When trigonal AuCoSn2 in No. 164 is calculated with PBEsol (remark: without LO-TO splitting), the ω_max(Γ) is 230 cm^-1.
We ran optB88-vdW on 3R-S2Ta in No. 160 and found that its ab-plane ρ × λ is 10.97 10⁻¹⁶ Ω m² and its (ρλ)_c is 365.1 10⁻¹⁶ Ω m².